- NaCuIn$_2$Se$_4$ (space group Aem2, #39): DFT-r2SCAN (remark: doubtful: the gap is so narrow that the bands may be inverted) directional harmonic mean hole mass ⟨1/m$_h$*⟩⁻¹ 1.016 mₑ